Simulation summary

compound  theory  result
AlGaAs2(001)–Ni2Ge interface  r²SCAN  interface energy 1.28 J/m²
AlGaN2(000-1)–TaV2 interface  r²SCAN  interface energy 0.06 J/m²
Ge(110)–Mo3P interface  r²SCAN  interface energy 1.11 J/m²
Nb5Si3 on AlGaSb2(001)  r²SCAN  interface energy 0.82 J/m²
ZnS(001)–ScH2 interface  r²SCAN  interface energy -0.83 J/m²
Ga2AsP(001)–ZrAg interface  r²SCAN  interface energy -1.28 J/m²
Zr2Pd on GaAs(001)  r²SCAN  interface energy -0.66 J/m²
Si(110)–YB12 interface  r²SCAN  interface energy 1.25 J/m²
Ag/Cu  r²SCAN  interface energy 0.433 J/m²; work of separation 2.043 J/m²
TiB2 on Ge(001)  r²SCAN  interface energy 2.42 J/m²
4H-SiC(0001)–LaIr2 interface  r²SCAN  interface energy 1.15 J/m²
Hf2Si on Si(001), with segregated Sb  r²SCAN  interface energy 1.18 J/m²
Si(110)–V5Si3 interface, with Cl segregated at the interface  r²SCAN  interface energy 1.43 J/m²
Ga2AsP(001)–YGa2 interface  r²SCAN  interface energy 0.27 J/m²
GaN(10-10)–WB2 interface  r²SCAN  interface energy 1.95 J/m²
GaN(10-10)–Na interface  r²SCAN  interface energy 1.16 J/m²
α-Ga2O3(0001)–YNi interface  r²SCAN  interface energy -5.08 J/m²
3C-SiC(100)–PdGe interface  r²SCAN  interface energy 1.34 J/m²
α-Ga2O3(0001)–Sb interface  r²SCAN  interface energy 1.19 J/m²
CdS(10-10)–Pt interface  r²SCAN  interface energy 0.75 J/m²
6H-SiC(0001)–IrSn2 interface  r²SCAN  interface energy 1.60 J/m²
ZnO(10-10)–Ru2P interface  r²SCAN  interface energy 1.38 J/m²
Si(111)–CoSi2 interface, with Ge segregated at the interface  r²SCAN  interface energy 0.64 J/m²
3C-SiC(100)–V3B2 interface  r²SCAN  interface energy 2.41 J/m²
InAs(100)–In interface  r²SCAN  interface energy 0.43 J/m²
GaAs(100)–ErAu2 interface  r²SCAN  interface energy 0.29 J/m²
ZnO(0001)–MgAu interface  r²SCAN  interface energy -0.86 J/m²
Hf4CuSi4 on β-Ga2O3(001)  r²SCAN  interface energy -1.53 J/m²
HfNi2Si2 on CdZnTe2(001)  r²SCAN  interface energy 1.28 J/m²
MgGa2 on ZnO(10-10)  r²SCAN  interface energy -1.06 J/m²
AlAs(110)–Ti3Rh5 interface  r²SCAN  interface energy 0.80 J/m²
InP(110)–W2B interface  r²SCAN  interface energy 1.85 J/m²